Computed values

IrMoTi₂ (No. 225) by r2SCAN -> interband ε2 (3 eV) 26, interband ε2 (5 eV) 13
BiSn₂Y (No. 123) by r²SCAN+rVV10 -> interband ε2 (0.5 eV) 76, interband ε2 (0.75 eV) 76, interband ε2 (1 eV) 56, interband ε2 (1.25 eV) 37, interband ε2 (1.5 eV) 30, interband ε2 (2 eV) 25
CuP₂Ti₆ (No. 189) by r2SCAN -> interband ε2 (3 eV) 14, interband ε2 (5 eV) 7.3
Ir₂Pt₃Rh₃ (No. 71) by r2SCAN -> interband ε2 (3 eV) 14, interband ε2 (5 eV) 4.2
PtSnP (P21/c) by r2SCAN -> interband ε2 (3 eV) 23, interband ε2 (5 eV) 10
AlAu₄La (No. 65) by r2SCAN -> interband ε2 (0.5 eV) 87, interband ε2 (0.75 eV) 47, interband ε2 (1 eV) 27, interband ε2 (1.25 eV) 20, interband ε2 (1.5 eV) 16, interband ε2 (2 eV) 9.7
CuGeNbSi (No. 129) by r2SCAN -> interband ε2 (3 eV) 18, interband ε2 (5 eV) 15
BaGa₃Mg (No. 63) by r2SCAN -> interband ε2 (3 eV) 13, interband ε2 (5 eV) 5.4